Crystal & Space group & Case & Functional & Surface energy γ [J/m2] \\
\hline
(211)-oriented B1 Ni2 surface & I4/mcm & no spin & DFT-r2SCAN & 2.41 \\
(010)-oriented Cl4 Rb2 Sr1 surface & Pbam & - & DFT-r2SCAN & 0.24 \\
(010)-oriented CrB-type NiB surface & - & no spin & DFT-r2SCAN & 1.96 \\
chalcopyrite ZnSnP2 & I-42d & (100) surface & DFT-r2SCAN & 0.83 \\
(110)-oriented Nb3 P1 surface & I-4 & - & DFT-r2SCAN & 2.07 \\
(10-11)-oriented Al1 N2 Y3 surface & P63/mmc & - & DFT-r2SCAN & 1.24 \\
(001)-oriented Cu2Sb-type MnAlGe surface & P4/nmm & - & DFT-r2SCAN & 1.27 \\
wurtzite HgS & P63mc & (10-10) surface & DFT-PBEsol & 0.22 \\